Computed values

TaScC2 (P63/mmc) ((11-20) in-plane biaxial strain of +1%, no out-of-plane cell relaxation) was studied in DFT (PBE), where its average nearest-neighbor distance equals 2.266 Å, its shortest Sc–neighbor distance in the first coordination shell equals 2.330 Å and its maximum distance from Sc to its first-shell neighbors equals 2.341 Å.
NiCo4Si10 (R-3m) ((10-10) in-plane biaxial strain of +2.4%, no out-of-plane cell relaxation) was studied in DFT (LDA), where its average nearest-neighbor distance equals 2.301 Å, its shortest Si–neighbor distance in the first coordination shell equals 2.287 Å and its maximum distance from Si to its first-shell neighbors equals 2.695 Å.
Within DFT (r2SCAN), Cd4P6ICl (C2) (+1.6% biaxial strain in the (010) plane, other dimensions held) is found to have an average nearest-neighbor distance of 2.448 Å, a shortest P–neighbor distance in the first coordination shell of 2.195 Å and a maximum distance from P to its first-shell neighbors of 2.209 Å.
Within DFT (PBEsol), cubic perovskite PbCsBr3 (strained +5.4% in shear between [001] and [110]) is found to have an average nearest-neighbor distance of 3.167 Å, a shortest Cs–neighbor distance in the first coordination shell of 4.077 Å and a maximum distance from Cs to its first-shell neighbors of 4.236 Å.
W2TeO9 (Cmmm) (uniaxial [001] strain of -3.6%, laterally clamped) was studied in DFT (PBEsol), where its average nearest-neighbor distance equals 1.870 Å, its shortest O–neighbor distance in the first coordination shell equals 1.834 Å and its maximum distance from O to its first-shell neighbors equals 1.910 Å.
SnSi3CGe3 (Cm) (uniaxial [001] strain of +2.4%, laterally clamped) was studied in DFT (PBE), where its average nearest-neighbor distance equals 2.221 Å, its shortest C–neighbor distance in the first coordination shell equals 1.918 Å and its maximum distance from C to its first-shell neighbors equals 1.936 Å.
thortveitite-type In2Ge2O7 (C2/m) (strained +3.6% in shear between [100] and [010]) was studied in DFT (PBEsol), where its average nearest-neighbor distance equals 1.820 Å, its shortest O–neighbor distance in the first coordination shell equals 1.733 Å and its maximum distance from O to its first-shell neighbors equals 1.768 Å.
Within DFT (PBEsol), YGaS3 (R3c) (at 0.5 GPa) (remark: doubtful) is found to have an average nearest-neighbor distance of 2.296 Å.
Within DFT (PBEsol), HgS (F-43m) (with the lattice vectors of HgSe) is found to have an average nearest-neighbor distance of 2.661 Å and an average distance from the S site to its 4 nearest neighbors of 2.661 Å.
Within DFT (r2SCAN), CuCs3S (P63/mmc) (with the lattice vectors of Cs3AgS) is found to have an average nearest-neighbor distance of 3.478 Å and an average distance from the Cu site to its 6 nearest neighbors of 4.281 Å.
Within DFT (PBEsol), Ti3La2Li2O10 (I4/mmm) ((110) in-plane biaxial strain of +1.5%, no out-of-plane cell relaxation) is found to have an average nearest-neighbor distance of 1.990 Å, a shortest La–neighbor distance in the first coordination shell of 2.522 Å and a maximum distance from La to its first-shell neighbors of 2.887 Å.
Ga4TeSe2S (P3m1) ((0001) in-plane biaxial strain of +3%, no out-of-plane cell relaxation) was studied in PBE+D3(BJ), where its average nearest-neighbor distance equals 2.501 Å, its shortest S–neighbor distance in the first coordination shell equals 2.457 Å and its maximum distance from S to its first-shell neighbors equals 2.457 Å.
TiSiC2 (P63mc) (uniaxial [0001] strain of +1.6%, laterally clamped) was studied in DFT (PBEsol), where its average nearest-neighbor distance equals 1.927 Å, its shortest C–neighbor distance in the first coordination shell equals 1.894 Å and its maximum distance from C to its first-shell neighbors equals 2.122 Å.
Within DFT (PBEsol), Ni2PdAu (I-4m2) is found to have an average nearest-neighbor distance of 2.625 Å, a cell parameter a of 3.713 Å, a c of 7.652 Å and an average distance from the Au site to its 12 nearest neighbors of 2.652 Å.
A freestanding sheet of ZrSe2 was studied in DFT (PBEsol), where its average nearest-neighbor distance equals 2.676 Å, its thickness between the outermost atoms equals 3.161 Å, its cell parameter a equals 3.741 Å and its average distance from the Se site to its 3 nearest neighbors equals 2.676 Å.
Within PBE+D3(BJ), MoWV2S8 (Pmm2) ((010) in-plane biaxial strain of +1.5%, no out-of-plane cell relaxation) is found to have an average nearest-neighbor distance of 2.368 Å, a shortest Mo–neighbor distance in the first coordination shell of 2.396 Å and a maximum distance from Mo to its first-shell neighbors of 2.400 Å.
Within DFT (PBE), TiO2 (P42nm) (remark: doubtful) is found to have an average nearest-neighbor distance of 1.925 Å.
Within DFT (PBEsol), CuNiCo (Imm2) ((100) in-plane biaxial strain of +3%, no out-of-plane cell relaxation) is found to have an average nearest-neighbor distance of 2.459 Å, a shortest Cu–neighbor distance in the first coordination shell of 2.459 Å and a maximum distance from Cu to its first-shell neighbors of 2.550 Å.
SiSCl2 (C2/m) (with the lattice vectors of SiSBr2) was studied in rVV10, where its average nearest-neighbor distance equals 2.152 Å and its average distance from the Cl site to its first coordination shell equals 2.282 Å.
Within PBE+D3(BJ), V2S2SeTe (P3m1) (with the lattice vectors of Sn2S2SeTe) is found to have an average nearest-neighbor distance of 2.518 Å and an average distance from the V site to its 6 nearest neighbors of 2.574 Å.
AlIn3As4 (P3m1) (with the lattice vectors of In3AlSb4) was studied in DFT (PBEsol), where its average nearest-neighbor distance equals 2.747 Å and its average distance from the As site to its 4 nearest neighbors equals 2.785 Å.
Rb2Sn2O3 (R-3m) (+1% biaxial strain in the (0001) plane, other dimensions held) was studied in DFT (PBE), where its average nearest-neighbor distance equals 2.392 Å, its shortest O–neighbor distance in the first coordination shell equals 2.092 Å and its maximum distance from O to its first-shell neighbors equals 2.092 Å.
Within r2SCAN+D3(BJ), Hf2W2S7Se (Pm) (with the lattice vectors of W2Mo2S7Se) is found to have an average nearest-neighbor distance of 2.421 Å and an average distance from the Hf site to its 6 nearest neighbors of 2.497 Å.
Within DFT (PBE), ScLuAl2O6 (P-3m1) (+2.25% shear strain between [0001] and [1-100]) is found to have an average nearest-neighbor distance of 1.929 Å, a shortest Sc–neighbor distance in the first coordination shell of 2.133 Å and a maximum distance from Sc to its first-shell neighbors of 2.155 Å.